Computed values

gaseous SiH2F2, name: difluorosilane; PBE0-D3(BJ)//ωB97X-D3(BJ) (remark: not checked against measurements; the ion is at best metastable); anion vertical electron detachment energy (VEDE): 1.64 eV
gaseous CrO2Cl, name: chlorodioxochromium; r2SCAN-D4//ωB97X-D3(BJ) (remark: not checked against measurements); anion vertical electron detachment energy (VEDE): 3.43 eV
gaseous TiCl(OH)3, name: chlorotrihydroxotitanium; CCSD(T)//ωB97X-D3(BJ) (remark: not checked against measurements; a large triples correction); anion vertical electron detachment energy (VEDE): 1.87 eV
gaseous CF3OCF=CF2, name: perfluoro(methyl vinyl ether); r2SCAN-D4//ωB97X-D3(BJ) (remark: not checked against measurements); anion vertical electron detachment energy (VEDE): 2.14 eV
gaseous BiI, name: bismuth monoiodide; CCSD(T)//ωB97X-D3(BJ) (remark: not checked against measurements; a ground state's spin is unsure; probably a little low, as the bonds to iodine come out too short); anion vertical electron detachment energy (VEDE): 1.70 eV
gaseous n-Si4H10, name: tetrasilane; r2SCAN-D4//ωB97X-D3(BJ) (remark: not checked against measurements); anion vertical electron detachment energy (VEDE): 1.18 eV
gaseous RuCl(NH2), name: amidochlororuthenium; CCSD(T)//ωB97X-D3(BJ) (remark: not checked against measurements; not a one-electron transition, so may not be a spectrum's first strong band); anion vertical electron detachment energy (VEDE): 2.03 eV
gaseous Ni(OAc)2, name: bis(acetato)nickel; PBE0-D3(BJ)//ωB97X-D3(BJ) (remark: not checked against measurements); anion vertical electron detachment energy (VEDE): 1.91 eV
gaseous Me2S2, name: dimethyl disulfide; B2GP-PLYP-D3(BJ)//ωB97X-D3(BJ) (remark: not checked against measurements); anion vertical electron detachment energy (VEDE): 1.72 eV
gaseous SiFCl3, name: trichlorofluorosilane; PBE0-D3(BJ)//ωB97X-D3(BJ) (remark: not checked against measurements); anion vertical electron detachment energy (VEDE): 2.88 eV
gaseous Ni(CO)2(NMe3), name: dicarbonyl(trimethylamine)nickel; PBE0-D3(BJ)//ωB97X-D3(BJ) (remark: not checked against measurements; the double hybrid and the other functionals disagree; more diffuse functions might bind the anion more; the ion is at best metastable); anion vertical electron detachment energy (VEDE): 0.20 eV
gaseous CHF2CF2CHF2, name: 1,1,2,2,3,3-hexafluoropropane; ωB97M-V//ωB97X-D3(BJ) (remark: not checked against measurements; spin-contaminated; the ion is at best metastable); VDE of the anionic complex of weakly interacting fragments: 4.90 eV
gaseous SeBr(NH2), name: amidobromoselenium; ωB97M-V//ωB97X-D3(BJ) (remark: not checked against measurements; spin-contaminated); VDE of the anionic complex of weakly interacting fragments: 3.95 eV
gaseous C2F3Cl, name: chlorotrifluoroethylene; ωB97M-V//ωB97X-D3(BJ) (remark: not checked against measurements); anion vertical electron detachment energy (VEDE): 3.07 eV
gaseous SnMe3(OSiH3), name: trimethyl(siloxo)tin; PBE0-D3(BJ)//ωB97X-D3(BJ) (remark: not checked against measurements; the ion is at best metastable); anion vertical electron detachment energy (VEDE): 1.70 eV
gaseous CuCp(C2Me2), name: (2-butyne)(cyclopentadienyl)copper; r2SCAN-D4//ωB97X-D3(BJ) (remark: not checked against measurements; the ion is at best metastable); anion vertical electron detachment energy (VEDE): 2.09 eV